Computed values

trigonal Bi₂PdMg in P3̄m1 | r2SCAN+rVV10 | formation energy per atom -0.28 eV atom⁻¹
orthorhombic NbBeRbO₄ in Pna2₁ | DFT (r2SCAN) | formation energy per atom -2.73 eV atom⁻¹
monoclinic GaBa₂Se₃ in C2/c | DFT (r2SCAN) | formation energy per atom -1.78 eV atom⁻¹
rhombohedral K₂Ru₂O₁₁P₂ in R32 | hybrid DFT (HSE06) | formation energy per atom -1.73 eV atom⁻¹
triclinic W₂SrO₇ in P1 | DFT (r2SCAN) | formation energy per atom -2.61 eV atom⁻¹
CuGe2O5 in Pnnm | DFT (r2SCAN) | formation energy per atom -1.43 eV atom⁻¹
Cs4CI3 in Cmmm | DFT (r2SCAN) | formation energy per atom -1.26 eV atom⁻¹
Bi2ZrO5 in P42 | r2SCAN+rVV10 | formation energy per atom -2.23 eV atom⁻¹
monoclinic NbSnO₃F in Cc | hybrid DFT (HSE06) | formation energy per atom -2.38 eV atom⁻¹
orthorhombic Sn₁₇Ta₁₂Hf₇ in Fmmm, no spin | DFT (r2SCAN) | formation energy per atom -0.18 eV atom⁻¹
rhombohedral Cu₆NiCo₃ in R3̄m | DFT (r2SCAN) | formation energy per atom 0.01 eV atom⁻¹
triclinic PdFeSbO₅ in P1̄ | r2SCAN+U+rVV10 | formation energy per atom -1.40 eV atom⁻¹
rhombohedral SnCo₃Cu₂S₈ in R3̄m | r2SCAN+rVV10 | formation energy per atom -0.50 eV atom⁻¹
MoNiIrSi2 in P-1 | DFT (r2SCAN) | formation energy per atom -0.50 eV atom⁻¹
Ca3La3(BO3)5 in P63mc | r2SCAN0 | formation energy per atom -3.33 eV atom⁻¹
monoclinic ZrMn₃S₅ in C2/m | r2SCAN+rVV10 | formation energy per atom -1.32 eV atom⁻¹